triclinic V3TiO8 in P1 was studied in r²SCAN+U, where its phonon free energy at 50 K equals 75 meV atom⁻¹, its phonon free energy at 100 K equals 74 meV atom⁻¹, its phonon free energy at 200 K equals 68 meV atom⁻¹, its phonon free energy at 298 K equals 55 meV atom⁻¹, its phonon free energy at 600 K equals -20 meV atom⁻¹ and its phonon free energy at 1000 K equals -173 meV atom⁻¹.
Within r2SCAN meta-GGA, monazite-type bismuth phosphate in P2_1/c is found to have a phonon free energy at 50 K of 82 meV atom⁻¹, a phonon free energy at 100 K of 80 meV atom⁻¹, a phonon free energy at 200 K of 69 meV atom⁻¹, a phonon free energy at 298 K of 51 meV atom⁻¹, a phonon free energy at 600 K of -36 meV atom⁻¹ and a phonon free energy at 1000 K of -203 meV atom⁻¹.
Within r²SCAN+rVV10, CuOsCl6 in C2/m is found to have a phonon free energy at 50 K of 34 meV atom⁻¹, a phonon free energy at 100 K of 29 meV atom⁻¹, a phonon free energy at 200 K of 10 meV atom⁻¹, a phonon free energy at 298 K of -20 meV atom⁻¹, a phonon free energy at 600 K of -154 meV atom⁻¹ and a phonon free energy at 1000 K of -390 meV atom⁻¹.
Within r2SCAN meta-GGA, triclinic K3ReO2C4N4 in P-1 is found to have a phonon free energy at 50 K of 81 meV atom⁻¹, a phonon free energy at 100 K of 78 meV atom⁻¹, a phonon free energy at 200 K of 62 meV atom⁻¹, a phonon free energy at 298 K of 39 meV atom⁻¹, a phonon free energy at 600 K of -69 meV atom⁻¹ and a phonon free energy at 1000 K of -265 meV atom⁻¹.
triclinic Gd2B4O9 in P-1 was studied in r2SCAN meta-GGA, where its phonon free energy at 50 K equals 107 meV atom⁻¹, its phonon free energy at 100 K equals 106 meV atom⁻¹, its phonon free energy at 200 K equals 101 meV atom⁻¹, its phonon free energy at 298 K equals 90 meV atom⁻¹, its phonon free energy at 600 K equals 29 meV atom⁻¹ and its phonon free energy at 1000 K equals -100 meV atom⁻¹.
Within r²SCAN+rVV10, orthorhombic Ba(OH)2·H2O in Pmc2_1 is found to have a phonon free energy at 50 K of 176 meV atom⁻¹, a phonon free energy at 100 K of 175 meV atom⁻¹, a phonon free energy at 200 K of 166 meV atom⁻¹, a phonon free energy at 298 K of 151 meV atom⁻¹, a phonon free energy at 600 K of 79 meV atom⁻¹ and a phonon free energy at 1000 K of -60 meV atom⁻¹.
Within r2SCAN meta-GGA, cubic Pd5Se8 in F-43m is found to have a phonon free energy at 50 K of 28 meV atom⁻¹, a phonon free energy at 100 K of 24 meV atom⁻¹, a phonon free energy at 200 K of 4 meV atom⁻¹, a phonon free energy at 298 K of -28 meV atom⁻¹, a phonon free energy at 600 K of -168 meV atom⁻¹ and a phonon free energy at 1000 K of -413 meV atom⁻¹.
hexagonal BaLiP in P6_3/mmc was studied in r²SCAN+rVV10, where its phonon free energy at 50 K equals 36 meV atom⁻¹, its phonon free energy at 100 K equals 32 meV atom⁻¹, its phonon free energy at 200 K equals 13 meV atom⁻¹, its phonon free energy at 298 K equals -15 meV atom⁻¹, its phonon free energy at 600 K equals -145 meV atom⁻¹ and its phonon free energy at 1000 K equals -375 meV atom⁻¹.
tetragonal silver lanthanum molybdate (LaAgMo2O8) in I-4 was studied in r2SCAN meta-GGA, where its phonon free energy at 50 K equals 64 meV atom⁻¹, its phonon free energy at 100 K equals 61 meV atom⁻¹, its phonon free energy at 200 K equals 48 meV atom⁻¹, its phonon free energy at 298 K equals 27 meV atom⁻¹, its phonon free energy at 600 K equals -75 meV atom⁻¹ and its phonon free energy at 1000 K equals -264 meV atom⁻¹.
orthorhombic Sn2In2CuAgS8 in Imm2 was studied in r2SCAN meta-GGA, where its phonon free energy at 50 K equals 35 meV atom⁻¹, its phonon free energy at 100 K equals 31 meV atom⁻¹, its phonon free energy at 200 K equals 13 meV atom⁻¹, its phonon free energy at 298 K equals -16 meV atom⁻¹, its phonon free energy at 600 K equals -146 meV atom⁻¹ and its phonon free energy at 1000 K equals -376 meV atom⁻¹.
Within r²SCAN+rVV10, trigonal HgGeS in P3m1 is found to have a phonon free energy at 50 K of 21 meV atom⁻¹, a phonon free energy at 100 K of 11 meV atom⁻¹, a phonon free energy at 200 K of -24 meV atom⁻¹, a phonon free energy at 298 K of -69 meV atom⁻¹, a phonon free energy at 600 K of -251 meV atom⁻¹ and a phonon free energy at 1000 K of -551 meV atom⁻¹.
SmCo3Ga2 in P6/mmm was studied in r2SCAN meta-GGA, where its phonon free energy at 50 K equals 29 meV atom⁻¹, its phonon free energy at 100 K equals 26 meV atom⁻¹, its phonon free energy at 200 K equals 6 meV atom⁻¹, its phonon free energy at 298 K equals -24 meV atom⁻¹, its phonon free energy at 600 K equals -160 meV atom⁻¹ and its phonon free energy at 1000 K equals -399 meV atom⁻¹.
Within r2SCAN meta-GGA, tetragonal Zn2BaSi2 in I4/mmm is found to have a phonon free energy at 50 K of 31 meV atom⁻¹, a phonon free energy at 100 K of 27 meV atom⁻¹, a phonon free energy at 200 K of 7 meV atom⁻¹, a phonon free energy at 298 K of -23 meV atom⁻¹, a phonon free energy at 600 K of -158 meV atom⁻¹ and a phonon free energy at 1000 K of -398 meV atom⁻¹.
Within r2SCAN meta-GGA, monoclinic AgInSe2O8 in C2/m is found to have a phonon free energy at 50 K of 68 meV atom⁻¹, a phonon free energy at 100 K of 65 meV atom⁻¹, a phonon free energy at 200 K of 51 meV atom⁻¹, a phonon free energy at 298 K of 30 meV atom⁻¹, a phonon free energy at 600 K of -70 meV atom⁻¹ and a phonon free energy at 1000 K of -256 meV atom⁻¹.
CuInTeS in I212121 was studied in r²SCAN+rVV10, where its phonon free energy at 50 K equals 27 meV atom⁻¹, its phonon free energy at 100 K equals 21 meV atom⁻¹, its phonon free energy at 200 K equals -3 meV atom⁻¹, its phonon free energy at 298 K equals -38 meV atom⁻¹, its phonon free energy at 600 K equals -188 meV atom⁻¹ and its phonon free energy at 1000 K equals -446 meV atom⁻¹.
monoclinic Al2Ag5F12 in C2/m was studied in r2SCAN meta-GGA, where its phonon free energy at 50 K equals 46 meV atom⁻¹, its phonon free energy at 100 K equals 42 meV atom⁻¹, its phonon free energy at 200 K equals 26 meV atom⁻¹, its phonon free energy at 298 K equals 0.0 meV atom⁻¹, its phonon free energy at 600 K equals -119 meV atom⁻¹ and its phonon free energy at 1000 K equals -335 meV atom⁻¹.